First-principles data

monoclinic HfO2 [P2_1/c], hydrogen–calcium complex (H_i–Ca_Hf), charge 0, spin 1/2, about C1 symmetry, nucleus: Hf with 7 O at 2.05 to 2.28 Å, 2.12 Å from the atom with the most spin
functional: DD-PBE0 on HSE06 geometries
remark: this charge is never the stable one; the isotropic part lacks core polarization
isotropic ¹⁷⁷Hf hyperfine coupling a: -15.8 MHz
axial ¹⁷⁷Hf hyperfine coupling b (A∥ = a + 2b): -0.62 MHz

Zn4SeS3 [P-43m], interstitial B, an ordered alloy
functional: r2SCAN with HSE06 band edges
remark: a lower state may be missing; an unsure finite-size correction
zero phonon line (hole capture at charge +2): 1.53 eV
relaxation energy (hole capture at charge +2): 0.72 eV
mean phonon energy (hole capture at charge +2): 44 meV
lower bound on the Huang Rhys factor (hole capture at charge +2): 16.4
classical barrier to nonradiative capture (hole capture at charge +2): 0.23 eV
emission width at 300 K (hole capture at charge +2): 0.50 eV

bare Ir(111) surface, band of the symmetric C-H stretch of CH3 bonded to Si (3 modes per cell) at the reacting site before the step Cl* + SiMe3* → SiMe3Cl (earlier: SiMe3Cl dissociates at its bond to Cl), lateral cell size 1.0 nm²
functional: DFT (PBEsol)
remark: such values missed their lab check in r2SCAN+rVV10
harmonic wavenumber (intensity-weighted mean): 2905 cm-1

Si(110), with one H on each top Si atom, etch step (*Si)Si(OH)3 + H2O(g) + NH3(g) → *SiH + NH3(g) + Si(OH)4(g) (H2O breaking the last Si-Si back bond, with NH3 as the proton's relay; once the site has reacted with 2 H2O), 1.25 nm² cell
functional: r2SCAN+rVV10
remark: its k-points omit Γ, so the gap may be too wide; may include the relief of strain in an etched pit
highest occupied level of the slab (after the step, with any gaseous product gone, relative to vacuum): -5.35 eV
lowest unoccupied level of the slab (after the step, with any gaseous product gone, relative to vacuum): -3.23 eV

clean Mo(110) surface after addition of 1.2 H/nm², recoil ejection of H from the surface, outermost surface H, 3-fold coordinated to Mo, kicked straight out along the normal, lateral cell area 0.84 nm², 0 K
functional: PBEsol on r2SCAN geometries
remark: the same calculation in r2SCAN missed its lab check on differences between elements' cohesive energies
frozen-atom removal energy (to take neutral H far away with every atom frozen): 3.24 eV

amorphous oxide of In and Ga in the atomic ratio 1:5, Ga atom (bonded to 4 O; 2.73 Å from the defect) at an O vacancy holding one H (charge +1; as H on metal; the missing O was bonded to 1 In and 2 Ga; nearest metals Ga at 1.6 Å, In at 2.3 Å, Ga at 2.7 Å, Ga at 2.9 Å and Ga at 3.2 Å)
functional: r2SCAN meta-GGA
remark: not checked against measurements; a learned potential made the glass; includes a lasting rearrangement of the glass; without the cell's charged background, about 0.2 eV higher per unit of positive charge; with the core hole its sign may differ
initial-state Ga 1s binding-energy shift (relative to its element's mean in the defect-free film): 0.24 eV
initial-state Ga 1s binding-energy shift (relative to the same atom without the defect): 0.35 eV

CoSi2 [Fm-3m], added Pt atom, Co-site kick-out, with the displaced Co kept in the cell
functional: r2SCAN + defect scattering theory
remark: not checked against measurements; less reliable, as a host atom has left its site; probably only metastable against splitting into two defects
residual resistivity in the dilute limit: 8.77 μΩ cm per at.%

low-cristobalite SiO2(101) (single-silanol coverage: 4.9 nm⁻²), band of the O-H stretch of OH bonded to Hf (the 3rd highest in wavenumber of 3 such; one mode per cell) at the reacting site before the step Hf-O-H* + ZnEt2 → Hf-O-ZnEt* + C2H6 (earlier: HfCl4 binds at O-H and loses Cl as HCl, then H2O replaces the grafted group's Cl with OH, releasing HCl (three times)), lateral cell size 1.6 nm²
functional: DFT (PBEsol)
remark: not checked against measurements
infrared intensity (per cell, field normal to the surface): 23 km/mol

the reaction CH3CH(CH3)OH* → CH3C(CH3)OH* + H* on Rh(111) precovered with 1.3 hfac per nm², 1.57 nm² cell, hfac: hexafluoroacetylacetonate
functional: rev-vdW-DF2
remark: this method missed its lab check on clean surfaces' barriers; any barrier to entering the layer is left out
energy of the transition state relative to the gas-phase reactant: -0.33 eV

fluorinated rutile-type GeO2(110) bearing 5.6 terminal and 5.6 bridging F per nm², following O-to-F exchange of 1.9 O/nm² (2 F per O), lateral cell area of 1.07 nm²
functional: r2SCAN+rVV10
remark: a rebuilt layer, which a real surface needn't reach; sensitive to the slab's thickness
shift of the vacuum level from the unmodified surface (against the potential deep in the slab): 0.08 eV

w-AlN, beryllium–beryllium complex (BeAl–BeAl), charge -1, spin 1/2, about Cs symmetry, nucleus: N with 4 Al at 1.88 to 1.91 Å, 2.89 Å from the atom with the most spin, mean of 2 alike
functional: r2SCAN on HSE06 geometries
remark: in a test radical the isotropic part was over 25% off the all-electron value
isotropic ¹⁴N hyperfine coupling a: 4.11 MHz
axial ¹⁴N hyperfine coupling b (A∥ = a + 2b): 2.02 MHz

initially bare 4H-SiC(11-20) after adsorption of 7.5 H per nm², removal of one surface atom as CH4(g), lateral cell area of 1.07 nm²
functional: rev-vdW-DF2//r2SCAN+rVV10
remark: not checked against measurements; an upper bound
removal energy (at the easiest site found, with any ligands taken from the surface): 4.36 eV

hydroxylated α-Al2O3(0001) surface with 15.3 bridging OH groups per nm², band of the bend of OH bonded to two Al (the 3rd highest in wavenumber of 3 such; one mode per cell) at the reacting site after the step O-SiMe3* + Al2Me6 → O-Al2Me5* + SiMe4 (earlier: SiMe3(NMe2) binds at O-H and loses NMe2 as HNMe2), lateral cell size 1.4 nm²
functional: DFT (PBEsol)
remark: not checked against measurements; the product may have lower forms; less sure, as it couples to atoms that were held
infrared intensity (per cell, field normal to the surface): 13 km/mol

hydroxyl-covered monoclinic ZrO2(-111) with a bridging OH density of 4.5 × 10¹⁴ cm⁻², surface O atom (bonded to Zr, and to Zr of the adsorbate; accepting an H bond from O; 0.3 Å above the adsorbate-free surface's top heavy atom) beside the adsorbed product of the step O-Zr(C5H5)(NMe2)2* + O3 → O-Zr(C5H5)(NMe2)(NMeCH2-OOOH)* (earlier: ZrCp(NMe2)3 binds at O-H and loses NMe2 as HNMe2), 0.75 nm⁻² coverage
functional: PBEsol ΔSCF on r2SCAN+rVV10 geometries
remark: its lab check passed, but had no case like this; the product may have lower forms
core-level O 1s binding energy (from the vacuum level of the adsorbate-free surface, calibrated to one measured line): 534.36 eV
core-level O 1s binding-energy shift (relative to the substrate's own line): -0.47 eV

interstitial hydrogen near the interface of an Al2O3 layer on In-terminated InAs(001), 4.5 Å into the amorphous Al2O3 from interface 2, the lower cation-terminated (001) face of InAs against Al2O3, bonded to 1 O at charge +1, bonded to 2 Al at charge -1, Fermi level at the VBM of InAs, against H2 molecules
functional: HISS
remark: one site in one model; includes a wider rearrangement of the stack; not converged with the cell's size; not checked against measurements
formation energy (charge +1): -1.69 eV

amorphous In-Zn oxide (In:Zn = 1:1), Zn atom (bonded to 4 O; 2.43 Å from the defect) at an O vacancy with one H 2.3 Å away (charge -1; as H on metal; the missing O was bonded to 1 In and 3 Zn; the metals nearest to the vacant site are In at 1.5 Å, Zn at 1.7 Å, Zn at 1.9 Å, Zn at 2.4 Å and Zn at 3.4 Å)
functional: r2SCAN meta-GGA
remark: such values missed their lab check; a learned potential made the glass; it may ionize in a larger cell; metals trap two of the electrons, and in HSE06 such forms are almost never as stable as charge +1
quadrupole coupling C_Q of ⁶⁷Zn: 17.3 MHz
field-gradient asymmetry η: 0.87

BF3 adsorbed on bare β-Si3N4(0001), coverage 0.67 per nm², reacted: split into BF2 (on N and Si) and F (on Si), 1 B-F bond opened
functional: HSE06-D3//r2SCAN+rVV10
remark: not checked against measurements; the surface is metastable, as it has a lower form; other products may be lower
reactive adsorption energy from the gas (negative if exothermic): -4.24 eV

amorphous indium gallium zinc oxide with an atomic ratio of In:Ga:Zn = 2:3:1, Zn atom (bonded to 5 O; 2.48 Å from the defect) at interstitial H (charge -1; as a hydroxyl; nearest metals Ga at 2.3 Å, Zn at 2.5 Å, In at 2.6 Å, Ga at 3.1 Å and In at 3.1 Å)
functional: HSE06 on r2SCAN geometries
remark: such values missed their lab check; a learned potential made the glass; metals trap two of the electrons, and in HSE06 such forms are almost never as stable as charge +1; includes a lasting rearrangement of the glass
quadrupole coupling C_Q of ⁶⁷Zn: 30.7 MHz

Si0.5Ge0.5(100)(2×1) with two H per dimer (one on each atom), etch step (*Si)GeF3 + HF(g) + H2O(g) → *SiH + GeF4(g) + H2O(g) (HF breaking the last Ge-Si back bond, with H2O as the proton's relay; once the site has reacted with 2 HF), initial d(Ge-F) = 1.73, 1.75, 1.75 Å and d(Ge-Si) = 2.39 Å at the reacting Ge, 2.39 Å bond broken, cell area 1.22 nm²
functional: r2SCAN+rVV10
remark: its k-points omit Γ, so the gap may be too wide; may include the relief of strain in an etched pit; one random arrangement of the alloy
highest occupied level of the slab (after the step, with any gaseous product gone, relative to vacuum): -5.09 eV
lowest unoccupied level of the slab (after the step, with any gaseous product gone, relative to vacuum): -3.26 eV

an O vacancy with added H near the interface of SiO2 on Si0.5Ge0.5(001) strained to Si, 0.3 Å into the Si0.5Ge0.5 from interface 1
functional: HISS
remark: one site in one model; not checked against measurements
passivation reaction energy (negative if exothermic) exchanging atoms with H2 molecules (Fermi level at mid-gap of Si0.5Ge0.5): 0.42 eV

bixbyite In2O3 [Ia-3], substitutional tellurium impurity at the oxygen site (TeO), charge +1, spin 1/2, about C1 symmetry, nucleus: Te with 1 O at 2.25 Å and 4 In at 2.55 to 3.06 Å, part of the defect and with the most spin
functional: r2SCAN on HSE06 geometries
remark: this charge is never the stable one; the isotropic part lacks core polarization; in a test radical the isotropic part was over 25% off the all-electron value
isotropic ¹²⁵Te hyperfine coupling a: -1439 MHz
axial ¹²⁵Te hyperfine coupling b (A∥ = a + 2b): -381 MHz

dissociative step C2H2* → 2 CH* on the Si-terminated Mo3Si(110) slab precovered to 11.8 N nm⁻², simulation cell of 1.35 nm² in the surface plane
functional: r2SCAN+rVV10//rev-vdW-DF2
remark: the same calculation in rev-vdW-DF2 missed its lab check on clean surfaces' barriers; the surface itself rearranges; the layer rearranges into a higher form than its reference, and a lower one may exist; the layer has a lower arrangement that the search missed; the layer rearranges into a lower form than its reference; may include a further rebuilding of the surface
activation barrier from the adsorbed reactant: 1.06 eV
reverse activation barrier from the separately adsorbed products: 2.34 eV

the reaction Ru(dmpd)2* → Ru(CH3C(CH)CHC(CH2)CH3)(dmpd)* + H* on Ru(0001) precovered with 7.5 CO per nm², 1.59 nm² cell, dmpd: 2,4-dimethylpentadienyl
functional: harmonic transition-state theory on RPBE//rev-vdW-DF2
remark: may be too fast, as any rise to the separated fragments isn't counted; the reactant is unbound in this method, so this means little
log10 of the forward rate constant in s⁻¹ (200 °C): 3.7
log10 of the forward rate constant in s⁻¹ (300 °C): 5.3
log10 of the forward rate constant in s⁻¹ (400 °C): 6.4

HfZrO4 [Pc], C on O's site next to Y on Zr's site, polar orthorhombic phase, Hf and Zr in alternate (001) planes, charge -1, on the O site with 2 Hf at 2.13 to 2.25 Å and 2 Zr at 2.13 to 2.26 Å
functional: r2SCAN meta-GGA
remark: such values missed their lab check, which had only other elements
initial-state Hf 4f binding-energy shift from the perfect crystal (one atom 2.6 Å from the defect's centre): -0.86 eV
initial-state Zr 3d binding-energy shift from the perfect crystal (one atom 2.6 Å from the defect's centre): -0.96 eV
initial-state Hf 4f binding-energy shift from the perfect crystal (one atom 2.9 Å from the defect's centre): -0.44 eV
initial-state Hf 4f binding-energy shift from the perfect crystal (one atom 5.0 Å from the defect's centre): 0.45 eV

P-4m2 InAlP2 with 6.8×10²⁰ Si atoms/cm³ occupying 6.25% of the In positions, neutral dopants arranged periodically in an ordered alloy, fixed undoped r2SCAN cell, without spin-orbit interaction
functional: TASK on r2SCAN geometries
remark: not checked against measurements
shift of the valence band edge on doping (aligned at the host's cores): -0.050 eV
spectral weight kept by the valence band edge: 96 %
share of the valence band edge on Si: 0.3 %
shift of the conduction band edge on doping (aligned at the host's cores): -0.121 eV
spectral weight kept by the conduction band edge: 91 %
share of the conduction band edge on Si: 5.6 %

Al(CH3CH(CH2)CH3)2Cp adsorbed on Al-terminated Ni2Al3(10-11)
functional: rev-vdW-DF2
remark: this method missed its lab check on binding energies; an adsorbate's ring lies on the surface, and has nearly left its metal
harmonic free energy of adsorption at 10 Pa (200 °C): -0.56 eV
harmonic free energy of adsorption at 10 Pa (300 °C): -0.23 eV
harmonic free energy of adsorption at 10 Pa (400 °C): 0.09 eV

adsorbate-free rutile-type SnO2(110), ordered monolayer of the thiol C11H25NS (R-SH → RS* + H*, R = 11-aminoundecyl, H* on a surface anion), 2.33 molecules per square nanometre, with 1 in the computational cell
functional: rev-vdW-DF2
remark: sensitive to the slab's thickness
number of gauche bonds in the tails: 0 per cell
mean number of bonds to the surface: 1 per molecule
bond length from the molecule's S to the surface's Sn: 2.50 Å

PH3 adsorbed on GaN(0001), Cl-terminated at θ = 3/4 with respect to top Ga, coverage 0.95 per nm², reacted: its P on 1 Ga, Cl came loose from the slab, and in the surface 6 Ga-Cl bonds opened and 2 Ga-Cl bonds formed
functional: ωB97M-V//r2SCAN+rVV10
remark: not checked against measurements; the slab has an unscreened polarization field; other products may be lower
reactive adsorption energy from the gas (negative if exothermic): -0.63 eV

bilayer of BiTeCl (Cl-Bi-Te from the bottom) on BiTeCl (Te-Bi-Cl from the bottom) midway between AbC AcB and AbC BaC stacking, site letters run upward through the stack, cations lowercase and anions uppercase
functional: r2SCAN+rVV10
remark: not checked against measurements
energy relative to AbC AcB stacking: 25.73 meV per unit cell
interlayer spacing between the facing atomic planes: 2.885 Å

antipolar o-ZrO2 (Pbca) with 6.25% Ga cation substitution compensated by 1.56% vacancies on the O sublattice, epitaxial constraint: polar phase (001), biaxial strain +1%, orientation of lowest energy for this phase, 1 SQS, Zr30Ga2O63
functional: r2SCAN meta-GGA
remark: not checked against measurements
energy relative to the polar Pca21 film: 10.2 meV per formula unit

decomposition of SiF2* into SiF* and F* over Si/Ti-terminated TiSi2(131) in the C54 phase (lattice constants ordered a < b < c)
functional: harmonic transition-state theory on rev-vdW-DF2
remark: this method missed its lab check on barriers
log10 of the forward rate constant in s⁻¹ (200 °C): 12.3
log10 of the forward rate constant in s⁻¹ (300 °C): 12.4
log10 of the forward rate constant in s⁻¹ (400 °C): 12.4
log10 of the backward rate constant in s⁻¹ (300 °C, per site at unit coverages): 8.8
log10 of the reaction probability per collision from the gas (300 °C): 0.0

interstitial O near the a-Al2O3/a-In3GaZn2O8 interface, 2.7 Å into the amorphous In3GaZn2O8 from interface 1, bonded to 1 In + 1 O + 1 Zn at charge +1, bonded to 2 Ga + 1 In at charge -2, Fermi level at the VBM of amorphous In3GaZn2O8, against O2 molecules
functional: r2SCAN meta-GGA
remark: one site in one model; its depth differs with its charge; not checked against measurements
formation energy (charge +1): 0.39 eV